Simulation summary

| Formula | Symmetry | System | Theory | Remark | Result |
|---|---|---|---|---|---|
| ordered In<sub>0.25</sub>Ga<sub>0.75</sub>N | P-4m2 | +0.75% uniaxial strain along [100] | PET-OMat-S+D3(BJ) (machine-learned potential) | - | volume 12.5 Å³ per atom |
| Nb<sub>2</sub>PdSi<sub>2</sub> | Immm | -0.75% uniaxial strain along [100] | r2SCAN | without LO-TO splitting | highest zone-center phonon 492 cm⁻¹ |
| V<sub>2</sub>Ni | Fmmm | +2% biaxial strain in the (010) plane | PET-OMat-S (machine-learned potential) | - | volume 12.6 Å³ per atom |
| Ti<sub>2</sub>Pd<sub>2</sub>GeSi | R3m | - | LDA | - | hole mass (harmonic mean over directions) 0.888 m_e |
| InAl<sub>2</sub>BSb<sub>4</sub> | Amm2 | - | r2SCAN | without LO-TO splitting | highest zone-center phonon 469 cm⁻¹ |
| PdPtBr<sub>6</sub> | R-3 | - | r2SCAN | without LO-TO splitting | highest zone-center phonon 201 cm⁻¹ |
| Ti<sub>2</sub>N (dititanium nitride) | R-3m | - | BLYP | doubtful: the cell is unstable against strain in DFT | elastic constant C11 289.0 GPa; elastic constant C12 97.97 GPa; elastic constant C13 82.39 GPa; elastic constant C33 276.2 GPa; elastic constant C44 -5.59 GPa |
| AlBN2 | Pmn21 | - | PBEsol | without LO-TO splitting | highest zone-center phonon 993 cm⁻¹ |